Computed values

formula, symmetry, case, theory, average distance from the dopant site to its 12 nearest neighbors [Å], ΔV_atom/V_atom [%]
CuAg3, "P-6m2, no. 187", "Ni at the Cu position, 1 in 9", r2SCAN, 2.725, -0.238